Calculations on CuHg(SeO3)2 [No. 14] (using the r²SCAN-relaxed structure) with HLE17 yield a calculated bandgap energy of 1.56 eV. Calculations on Heusler Pd2TiSn [Fm-3m] with hybrid DFT (HSE06) yield a magnetization M of 0.00 μB per atom.